First-principles data

formula & symmetry & system & method & remark & result & expt. \\
\hline
AlPS2Se2 & P1 & - & PBEsol & - & heat of formation -0.47 eV per atom & - \\
Hf2Zr2NbS10 & P3m1 & at 1 GPa & r2SCAN+D3(BJ) & - & mean density of states in a window of roughly ±0.4 eV centred on E$_F$ 0.193 states/eV per atom & - \\
Rb$_2$TeBr$_2$Cl$_2$I$_2$ & C2/m, monoclinic & uniaxial strain ε = -4.5% along [010] & HSE06 & - & distance from iodine to the furthest atom in its first coordination sphere 2.922 Å; ⟨ε$_⊥$⟩ 1.965 % & - \\
SrNiGe$_2$ & Cmcm, orthorhombic & -2.4% equibiaxial strain in (010) & r2SCAN & - & distance from germanium to the furthest atom in its first coordination sphere 2.525 Å; strain perpendicular to the (010) plane 2.161 % & - \\
MgBiF$_6$ & C2/m, monoclinic & - & r2SCAN+D3(BJ) & - & mean density of states in a window of roughly ±0.2 eV centred on E$_F$ 0.527 states/eV per atom & - \\
Nb$_3$Co$_3$Pt$_2$ & Pmm2, orthorhombic & lattice parameters set to Mo$_3$Co$_3$Pt$_2$ values & PBEsol & - & mean density of states in a window of roughly ±0.2 eV centred on E$_F$ 0.952 states/eV per atom; spin polarisation in the vicinity of the Fermi level -22.31 %; largest on-site spin moment 1.372 μ_B & - \\
Al$_4$As$_3$Sb & R3m, rhombohedral & - & r2SCAN & - & calculated band gap 0.94 eV & - \\
Ba$_2$IrCuAl$_4$ & Amm2, orthorhombic & +2.4% (100) biaxial strain, out-of-plane dimension fixed & r2SCAN & - & mean density of states in a window of roughly ±0.2 eV centred on E$_F$ 0.514 states/eV per atom; E(ε) − E(0) 10.56 meV per atom; average in-plane stress (σ$_{xx}$ + σ$_{yy}$)/2 (tensile > 0) 2.906 GPa & - \\
CdCoF$_5$ & Immm, orthorhombic & antiferromagnetic order between adjacent (110) planes & HSE06 & - & volume 14.4 Å^3/atom & - \\
andalusite (Al$_2$SiO$_5$) & - & at p = 4 GPa & GW (G0W0@HSE06) & - & calculated minimum vertical band gap 8.323 eV; median optical excitation energy 16.98 eV & Al2SiO5 (andalusite, Pnnm) at ambient pressure: band gap = 9.2 eV (300 K, normal-incidence specular reflectance) \\
Sc$_2$Au$_4$Cd$_3$ & P$\bar{3}$m1, trigonal & - & PBEsol & without LO-TO splitting & ω$_{max}$(Γ) 202 cm-1 & - \\
Pd$_2$Co$_3$Ni$_2$ & R3m, rhombohedral & - & r2SCAN+rVV10 & - & magnetic moment per atom 1.13 μB per atom & - \\